DFT results

Crystal & Symmetry & Case & Theory & Remark & Ionization potential [eV] \\
\hline
TlGeF$_{2}$Br & P2$_{1}$/m & free-standing 2D crystal, 1-layer slab & TM & - & 5.8 \\
Sn$_{2}$Ge$_{3}$SeTe$_{4}$(100) surface & Imm2 & 6.3 Å thick & hybrid DFT (HSE06) & - & 4.7 \\
OsBa$_{2}$H$_{6}$(111) surface & Fm$\bar{3}$m & 4.6 Å thick & DFT (PBEsol) & - & 2.7 \\
Sc2Te3 & Immm & (010) surface, 17.3 Å film & BEEF-vdW & - & 5.1 \\
MnOF$_{2}$(010) surface & P2$_{1}$/c & 12.3 Å thick & DFT (r2SCAN) & - & 6.3 \\
SrSnS3 & R-3 & (11-20) surface, 13.6 Å film & DFT (PBEsol) & - & 5.9 \\
AlGa$_{4}$N$_{2}$P$_{3}$(11$\bar{2}$0) surface & R3m & 3.6 Å thick & hybrid DFT (HSE06) & - & 6.3 \\
FeAsTe & P21/c & (010) surface, 12.1 Å film & DFT (r2SCAN) & - & 5.3 \\
Ag2BiSbSe4 & Imma & (110) surface, 14.3 Å film & DFT (r2SCAN) & - & 4.4 \\
Cd$_{3}$O$_{2}$Cl$_{2}$(001) surface & P2$_{1}$/c & 14.9 Å thick & EV93 & - & 5.6 \\
CuBaSbSe$_{3}$(010) surface & P2$_{1}$/m & 4.1 Å thick & hybrid DFT (HSE06) & - & 4.8 \\
SnZnS2 & - & sheet & r²SCAN+D3(BJ)-ATM & doubtful & 6.1 \\
Sr$_{5}$SSe$_{4}$(100) surface & I4/mmm & 4.4 Å thick & hybrid DFT (HSE06) & - & 5.1 \\
SrScAgSSe2 & Cmcm & (110) surface, 3.8 Å film & DFT (PBEsol) & - & 4.8 \\
SnZnTe2 & - & sheet & DFT (PBEsol) & doubtful & 5.6 \\
MgNaCsO$_{2}$(001) surface & C2/c & 9.7 Å thick & DFT (LDA) & - & 3.5 \\
PbMgSe$_{2}$(100) surface & C2/m & 4.0 Å thick & MS1 & - & 4.8 \\
Mg2Pb2Se3Te & P1 & (010) surface, 4.2 Å film & hybrid DFT (HSE06) & - & 5.6 \\
In5N3P2 & R3m & (11-20) surface, 3.7 Å film & DFT (PBEsol) & - & 5.4 \\
avogadrite (KBF$_{4}$) & Pnma & (100) surface plane, 8.6 Å thick & hybrid DFT (HSE06) & - & 10.0 \\
BSi2As & I-42d & (110) surface, 3.6 Å film & PBEsol+D3(BJ) & - & 4.7 \\
Zr$_{2}$HfS$_{6}$(11$\bar{2}$0) surface & P$\bar{3}$m1 & 4.7 Å thick & DFT (PBEsol) & - & 5.1 \\
Bi$_{2}$ZnCaBa(100) surface & Cmc2$_{1}$ & 9.5 Å thick & DFT (LDA) & - & 3.4 \\
Mg$_{2}$BaAs$_{2}$(100) surface & I4/mmm & 17.2 Å thick & DFT (PBEsol) & - & 3.8 \\